Calculated properties

r2SCAN meta-GGA run on Mn₂CoGaC in P4/mmm finished: magnetic moment on the manganese atom = 2.94 Bohr magnetons, magnetic moment on the cobalt atom = 1.17 Bohr magnetons, magnetic moment on the gallium atom = -0.18 Bohr magnetons, magnetic moment on the carbon atom = -0.16 Bohr magnetons
r²SCAN+rVV10 run on CeSb₃S₆ in P2₁/m finished: magnetic moment on the cerium atom = 0.97 Bohr magnetons
r2SCAN meta-GGA run on Ca₅Pt in C2/m finished: magnetic moment on the platinum atom = -0.07 Bohr magnetons
r²SCAN+U run on Rb₂VO(P₂O₇) in P2₁2₁2₁ finished: magnetic moment on the vanadium atom = 0.71 Bohr magnetons